GaSeS (S content 25%) (P6_3/mmc, No. 194), random alloy
functional: r²SCAN+rVV10
mixing energy: 3.5 meV atom⁻¹
regular-solution interaction parameter: 0.038 eV per shared site
D_calc: 4.75 g/cc
V/V_Vegard − 1: 0.4 %